| crystal | space group | case | theory | remark | result |
|---|---|---|---|---|---|
| tetragonal Mo1 Si2 | I4/mmm | C11b-type structure, tensile axis [111], uniaxial stress state | r²SCAN | past the first instability in r2SCAN | strain energy (at 18.8% tensile strain) 431.2 meV/atom; strain energy (at 20% tensile strain) 468.6 meV/atom |
| cubic In1 P1 | F4̄3m | one-dimensional strain normal to (110), laterally clamped | r²SCAN | - | strain energy (at 18% tensile strain) 229.4 meV/atom; strain energy (at 21% tensile strain) 292.9 meV/atom; strain energy (at 24% tensile strain) 358.1 meV/atom; strain energy (at 27% tensile strain) 423.7 meV/atom; strain energy (at 30% tensile strain) 488.4 meV/atom |
| WSi2 | I4/mmm | C11b structure, in uniaxial strain normal to (100), lateral lattice held | r²SCAN | past the first instability in r2SCAN | strain energy (at 18% tensile strain) 428.7 meV/atom; strain energy (at 21% tensile strain) 545.4 meV/atom; strain energy (at 24% tensile strain) 662.5 meV/atom; strain energy (at 27% tensile strain) 777.7 meV/atom |
| cubic As1 Ga1 | F4̄3m | under uniaxial tension along [110], all other stress components relaxed | r²SCAN | - | strain energy (at 1% tensile strain) 0.9 meV/atom; strain energy (at 2.5% tensile strain) 5.1 meV/atom; strain energy (at 5% tensile strain) 19.5 meV/atom; strain energy (at 7.5% tensile strain) 41.7 meV/atom; strain energy (at 10% tensile strain) 70.1 meV/atom; strain energy (at 12.5% tensile strain) 103.5 meV/atom |
| hexagonal Al1 N1 | P6₃mc | hexagonal wurtzite, compressive loading parallel to [21̄1̄0], cell otherwise free to deform | r²SCAN | - | strain energy (at 0.8% compressive strain) 0.8 meV/atom; strain energy (at 2% compressive strain) 4.8 meV/atom; strain energy (at 4% compressive strain) 19.8 meV/atom; strain energy (at 6% compressive strain) 46.4 meV/atom; strain energy (at 8% compressive strain) 86.0 meV/atom; strain energy (at 10% compressive strain) 140.3 meV/atom |
| Si | Fd3̄m | periodically ordered alloy containing 1 O_Si per 16 Si lattice sites, neutral Imm2 Si₁₅O cell, uniaxial tension along [111], other stress components relaxed | r²SCAN | the cell distorts with no load, and only one orientation of that was followed | strain energy (at 15% tensile strain) 175.7 meV/atom; strain energy (at 17.5% tensile strain) 227.2 meV/atom; strain energy (at 20% tensile strain) 279.4 meV/atom; strain energy (at 22.5% tensile strain) 328.1 meV/atom |
| cubic Al | Fm3̄m | one-dimensional strain normal to (110), laterally clamped | r²SCAN | past the first instability in r2SCAN | strain energy (at 18% tensile strain) 137.4 meV/atom; strain energy (at 21% tensile strain) 171.7 meV/atom; strain energy (at 24% tensile strain) 206.9 meV/atom; strain energy (at 27% tensile strain) 242.4 meV/atom; strain energy (at 30% tensile strain) 278.1 meV/atom; strain energy (at 33% tensile strain) 313.6 meV/atom |
| hexagonal B2 Zr1 | P6/mmm | AlB₂ structure, sheared on the (101̄0) plane in the [0001] direction, all other stresses zero | r²SCAN | - | strain energy (at 1.4% shear strain) 1.6 meV/atom; strain energy (at 3.5% shear strain) 10.1 meV/atom; strain energy (at 7% shear strain) 39.9 meV/atom; strain energy (at 10.5% shear strain) 88.5 meV/atom; strain energy (at 14% shear strain) 154.3 meV/atom; strain energy (at 17.5% shear strain) 235.0 meV/atom |
| hexagonal N4 Si3 | P6₃/m | β-Si₃N₄ structure, uniaxial strain perpendicular to (101̄0), in-plane lattice parameters fixed | r²SCAN | - | strain energy (at 18% tensile strain) 388.3 meV/atom; strain energy (at 19.5% tensile strain) 443.9 meV/atom; strain energy (at 20.2% tensile strain) 471.3 meV/atom; strain energy (at 21% tensile strain) 488.9 meV/atom; strain energy (at 21.8% tensile strain) 503.0 meV/atom; strain energy (at 22.5% tensile strain) 514.4 meV/atom |
| hexagonal Ga1 N1 | P6₃mc | wurtzite, (112̄2)[1̄1̄23] shear, all other stress components relaxed | r²SCAN | - | strain energy (at 1.4% shear strain) 0.9 meV/atom; strain energy (at 3.5% shear strain) 5.5 meV/atom; strain energy (at 7% shear strain) 21.9 meV/atom; strain energy (at 10.5% shear strain) 48.5 meV/atom; strain energy (at 14% shear strain) 84.0 meV/atom; strain energy (at 17.5% shear strain) 127.3 meV/atom |
| cubic Al1 Ni1 | Pm3̄m | under (110)[001] shear, all other stress components relaxed | r²SCAN | - | strain energy (at 1.4% shear strain) 0.9 meV/atom; strain energy (at 3.5% shear strain) 5.9 meV/atom; strain energy (at 7% shear strain) 23.4 meV/atom; strain energy (at 10.5% shear strain) 51.6 meV/atom; strain energy (at 14% shear strain) 88.6 meV/atom; strain energy (at 17.5% shear strain) 132.0 meV/atom |
| hexagonal N1 Ta1 | P6̄m2 | WC-type phase, stretched in the [0001] direction under uniaxial stress conditions | r²SCAN | - | strain energy (at 15% tensile strain) 481.3 meV/atom |
| cubic W | Im3̄m | [111] compression with full transverse and shear relaxation | r²SCAN | - | strain energy (at 12% compressive strain) 450.4 meV/atom; strain energy (at 14% compressive strain) 662.8 meV/atom; strain energy (at 16% compressive strain) 934.4 meV/atom |
| AlAs | F-43m | in tension along [110], other stresses relaxed | r²SCAN | - | strain energy (at 1% tensile strain) 0.8 meV/atom; strain energy (at 2.5% tensile strain) 5.1 meV/atom; strain energy (at 5% tensile strain) 19.4 meV/atom; strain energy (at 7.5% tensile strain) 41.5 meV/atom; strain energy (at 10% tensile strain) 70.4 meV/atom; strain energy (at 12.5% tensile strain) 104.8 meV/atom |
| Ta | Im-3m | in tension along [211], other stresses relaxed | r²SCAN | - | strain energy (at 1% tensile strain) 1.0 meV/atom; strain energy (at 2.5% tensile strain) 6.2 meV/atom; strain energy (at 5% tensile strain) 24.5 meV/atom; strain energy (at 7.5% tensile strain) 52.3 meV/atom; strain energy (at 8.8% tensile strain) 68.6 meV/atom; strain energy (at 10% tensile strain) 85.6 meV/atom |
| cubic Mo | Im3̄m | one-dimensional strain normal to (100), laterally clamped | r²SCAN | past the first instability in r2SCAN | strain energy (at 30% tensile strain) 1073.5 meV/atom; strain energy (at 33% tensile strain) 1210.7 meV/atom |
| hexagonal C1 Si1 | P6₃mc | 4H, uniaxial tensile stress along [0001] | r²SCAN | - | strain energy (at 15% tensile strain) 300.9 meV/atom; strain energy (at 16.2% tensile strain) 339.4 meV/atom; strain energy (at 17.5% tensile strain) 376.9 meV/atom |
| trigonal O2 Si1 | P3₁21 | α-quartz phase, sheared on the (101̄1) plane in the [1̄21̄0] direction, remaining stresses relaxed to zero | r²SCAN | the indices depend on the axes' setting, which may be turned 180° about c from the usual one | strain energy (at 36.4% shear strain) 312.2 meV/atom; strain energy (at 38.5% shear strain) 350.4 meV/atom; strain energy (at 42% shear strain) 424.9 meV/atom |
| HfO2 | P21/c | baddeleyite structure, axes a < b < c, β = 100°, in uniaxial strain normal to (010), lateral lattice held | r²SCAN | - | strain energy (at 9.8% tensile strain) 115.6 meV/atom; strain energy (at 10.5% tensile strain) 128.3 meV/atom; strain energy (at 12% tensile strain) 152.0 meV/atom |
| Ru | P63/mmc | in compression along [10-10], other stresses relaxed | r²SCAN | past the first instability in r2SCAN | strain energy (at 11% compressive strain) 321.0 meV/atom; strain energy (at 12% compressive strain) 382.0 meV/atom; strain energy (at 12.2% compressive strain) 397.4 meV/atom; strain energy (at 12.5% compressive strain) 412.6 meV/atom; strain energy (at 12.8% compressive strain) 427.6 meV/atom |
| cubic C | Fd3̄m | under (001)[110] shear, all other stress components relaxed | r²SCAN | - | strain energy (at 1.4% shear strain) 2.0 meV/atom; strain energy (at 3.5% shear strain) 12.7 meV/atom; strain energy (at 7% shear strain) 50.2 meV/atom; strain energy (at 10.5% shear strain) 111.4 meV/atom; strain energy (at 14% shear strain) 193.9 meV/atom; strain energy (at 17.5% shear strain) 293.4 meV/atom |
| cubic Al1 Ru1 | Pm3̄m | under uniaxial tension along [111], all other stress components relaxed | r²SCAN | run without spin, though a magnetic state lies lower at the highest stress | strain energy (at 1% tensile strain) 1.3 meV/atom; strain energy (at 2.5% tensile strain) 7.9 meV/atom; strain energy (at 5% tensile strain) 29.0 meV/atom; strain energy (at 7.5% tensile strain) 60.2 meV/atom; strain energy (at 10% tensile strain) 98.7 meV/atom; strain energy (at 12.5% tensile strain) 141.8 meV/atom |
| Rh | Fm-3m | in biaxial tension in (111), equal strains in the plane, free along its normal | r²SCAN | run without spin, though a magnetic state lies lower at the highest stress; past the first instability in r2SCAN | strain energy (at 10% biaxial strain) 354.9 meV/atom; strain energy (at 12% biaxial strain) 471.4 meV/atom; strain energy (at 14% biaxial strain) 591.7 meV/atom; strain energy (at 16% biaxial strain) 711.1 meV/atom |
| cubic Cu | Fm3̄m | [111] compression with full transverse and shear relaxation | r²SCAN | - | strain energy (at 12% compressive strain) 129.1 meV/atom |
| cubic Co1 Si2 | Fm3̄m | fluorite structure, equibiaxial tensile strain in the (110) plane, relaxed along the plane normal | r²SCAN | past the first instability in r2SCAN | strain energy (at 14% biaxial strain) 275.3 meV/atom; strain energy (at 14.5% biaxial strain) 292.0 meV/atom; strain energy (at 15% biaxial strain) 307.9 meV/atom; strain energy (at 16% biaxial strain) 338.1 meV/atom |
| hexagonal O1 Zn1 | P6₃mc | wurtzite, (101̄0)[0001] shear, all other stress components relaxed | r²SCAN | - | strain energy (at 1.4% shear strain) 0.3 meV/atom; strain energy (at 3.5% shear strain) 1.8 meV/atom; strain energy (at 7% shear strain) 7.0 meV/atom; strain energy (at 10.5% shear strain) 15.6 meV/atom; strain energy (at 14% shear strain) 27.7 meV/atom; strain energy (at 17.5% shear strain) 43.3 meV/atom |
| cubic Mg1 O1 | Fm3̄m | under (001)[110] shear, all other stress components relaxed | r²SCAN | - | strain energy (at 1.4% shear strain) 0.9 meV/atom; strain energy (at 3.5% shear strain) 5.6 meV/atom; strain energy (at 7% shear strain) 22.3 meV/atom; strain energy (at 10.5% shear strain) 49.4 meV/atom; strain energy (at 14% shear strain) 86.0 meV/atom; strain energy (at 17.5% shear strain) 130.5 meV/atom |
| InSb | F-43m | in tension along [100], other stresses relaxed | r²SCAN | - | strain energy (at 15% tensile strain) 106.0 meV/atom; strain energy (at 17.5% tensile strain) 143.2 meV/atom; strain energy (at 20% tensile strain) 184.9 meV/atom; strain energy (at 22.5% tensile strain) 230.1 meV/atom; strain energy (at 25% tensile strain) 277.6 meV/atom; strain energy (at 27.5% tensile strain) 326.7 meV/atom |
| rhombohedral Li1 O3 Ta1 | R3c | LiNbO₃ prototype, [21̄1̄0] compression, all other stresses zero | r²SCAN | - | strain energy (at 12% compressive strain) 104.5 meV/atom; strain energy (at 14% compressive strain) 139.7 meV/atom; strain energy (at 15.4% compressive strain) 166.2 meV/atom; strain energy (at 16% compressive strain) 177.5 meV/atom; strain energy (at 17% compressive strain) 196.5 meV/atom; strain energy (at 18% compressive strain) 214.6 meV/atom |
| cubic O3 Sr1 Ti1 | Pm3̄m | cubic perovskite, (110)[001] shear, remaining stress components relaxed | r²SCAN | in r2SCAN the structure is unstable, or nearly so, even before it's strained | strain energy (at 21% shear strain) 201.2 meV/atom; strain energy (at 24.5% shear strain) 273.6 meV/atom; strain energy (at 28% shear strain) 356.9 meV/atom; strain energy (at 31.5% shear strain) 449.8 meV/atom; strain energy (at 35% shear strain) 551.6 meV/atom; strain energy (at 38.5% shear strain) 658.7 meV/atom |
| cubic Au | Fm3̄m | under (110)[001] shear, all other stress components relaxed | r²SCAN | - | strain energy (at 1.4% shear strain) 0.3 meV/atom; strain energy (at 3.5% shear strain) 1.6 meV/atom; strain energy (at 7% shear strain) 6.1 meV/atom |
| orthorhombic Si2 Ti1 | Fddd | C54, lattice parameters b < a < c, under purely uniaxial tensile stress in the [001] direction | r²SCAN | past the first instability in r2SCAN | strain energy (at 10% tensile strain) 131.0 meV/atom; strain energy (at 12.5% tensile strain) 187.7 meV/atom; strain energy (at 15% tensile strain) 247.8 meV/atom; strain energy (at 17.5% tensile strain) 310.3 meV/atom; strain energy (at 20% tensile strain) 374.5 meV/atom; strain energy (at 22.5% tensile strain) 439.2 meV/atom |